Calculated properties

Task: estimate the r2SCAN meta-GGA result for a Ga atom (bonded to 5 O at 1.87 to 2.04 Å) in am-InGaZnO4 (no defects, quench #6) (remark: such values missed their lab check; a learned potential made the glass).
Answer: NQCC C_Q for Ga-71 -7.1 MHz and asymmetry parameter η of the electric field gradient tensor 0.66